Simulation summary

* HZO (HfZrO₄) (Pc, monoclinic), (010) biaxial strain, ε = -0.5%: r2SCAN (remark: without LO-TO splitting) top optical phonon 758 cm-1
* fluorite-type cobalt disilicide (Fm3̄m, cubic), (001) biaxial strain, ε = +1%: GFN1-xTB (tight binding) (remark: without LO-TO splitting) top optical phonon 333 cm-1
* MgC2 (C2/c): PET-OMAD-S+D3(BJ) (machine-learned potential) (remark: without LO-TO splitting) top optical phonon 1892 cm-1
* MoCuAl10 (R-3): EAM (force field) (remark: without LO-TO splitting) top optical phonon 292 cm-1
* ZrSi₅C₆ (P3m1, trigonal): GFN1-xTB (tight binding) (remark: without LO-TO splitting) top optical phonon 831 cm-1
* GeSi₅ (Imm2, orthorhombic), uniaxially strained by +3% along [001]: revPBE (remark: without LO-TO splitting) top optical phonon 480 cm-1
* AlGaP₂ (P4̄m2, tetragonal), uniaxial ε_[110] = -2.25%, ε⊥ = 0: LDA (remark: without LO-TO splitting) top optical phonon 461 cm-1
* In2AlGaO6 (Imm2): MACE-MPA-0 (machine-learned potential) (remark: without LO-TO splitting) top optical phonon 730 cm-1
* HfZrW₂S₈ (C2/m, monoclinic): PET-OMAD-S (machine-learned potential) (remark: without LO-TO splitting) top optical phonon 359 cm-1
* MoWO₆ (P4mm, tetragonal): PBE (remark: without LO-TO splitting) top optical phonon 985 cm-1
* CoAgAl2 (P4/mmm), +2% uniaxial strain along [001]: rVV10 (remark: without LO-TO splitting) top optical phonon 332 cm-1
* CdI2-type palladium ditelluride: r2SCAN (remark: without LO-TO splitting) top optical phonon 179 cm-1